Crystal & Symmetry & Theory & Volume [Å³/atom] \\
\hline
Cd2Hg2SeSTe2 & Pmm2, orthorhombic & Stillinger-Weber (force field) & 29.9 \\